Calculated properties

When HgGa in Aem2 is calculated with PBE, the calculated band gap is 0.00 eV.
Measurements on unstrained SiO2 (quartz, P3121) find a band gap of 9.0 eV (approximate). When alpha-quartz SiO2 in P3221 (+2% biaxial strain in the (0001) plane, other dimensions held) is calculated with PBEsol+D3(BJ), the calculated band gap is 5.64 eV.
When GaVS4 in Cmmm (at 2.5 GPa) is calculated with PBEsol, the calculated band gap is 0.00 eV.
We ran PBEsol on CoPd3Si4 in Pm (-2.4% biaxial strain in the (001) plane) and found that its calculated band gap is 0.00 eV.
We ran revPBE on ordered In0.25Al0.75N in P3m1 and found that its calculated band gap is 1.48 eV.
We ran LAK on CrTi4NbN6 in P-3m1 and found that its calculated band gap is 0.00 eV.
When WMoO6 in Pc (+3.6% shear strain between [001] and [010]) is calculated with HSE06@PBE, the calculated band gap is 3.30 eV.
We ran r²SCAN on ordered Sn0.5Si0.5O2 in Pmmm and found that its calculated band gap is 2.12 eV.
When Be3CS in P3m1 (-3.6% biaxial strain in the (0001) plane, other dimensions held) is calculated with LDA, the calculated band gap is 1.08 eV.
We ran HSE06 on a sheet of ordered Zr0.5Ti0.5Te2 (-1.2% biaxial strain in its plane) and found that its calculated band gap is 0.00 eV.
When Zn4SSe2Te in Pm is calculated with PBE, the calculated band gap is 0.63 eV.
We ran HSE06@PBE on ordered Ge1.5Si1.5N4 in P-6 (-3% biaxial strain in the (0001) plane, other dimensions held) and found that its calculated band gap is 5.15 eV.
When NbCuBr2F in P2/m is calculated with PBEsol (remark: doubtful: the cells may be in different spin or electronic states, so their differences needn't come from the stated change), the calculated band gap is 0.00 eV.
Measurements on unstrained TiO2 (rutile, P42/mnm) find a band gap of 3.02 eV (direct). When rutile (TiO2) (+1% biaxial strain in the (001) plane) is calculated with AM05, the calculated band gap is 1.83 eV.
We ran PBE on BiBr3 in P21/c and found that its calculated band gap is 2.69 eV.
When CuAgCl2 in P4/mmm is calculated with rev-vdW-DF2 (remark: doubtful: the gap is so narrow that the bands may be crossed or inverted), the calculated band gap is 0.07 eV.